{"compound": "c-Si", "system": "Se at a substitutional site, charge +1, 1 unpaired electron", "method": "r²SCAN", "nearest-neighbor Se–Si distance [Å]": 2.51, "k_stretch(Se–Si) for the nearest Si [eV/Å²]": 2.8, "d(Se–Si) for the 2nd–4th nearest Si atoms [Å]": 2.54, "Se–Si stretching force constant for the 2nd to 4th nearest Si atoms [eV/Å²]": 1.6}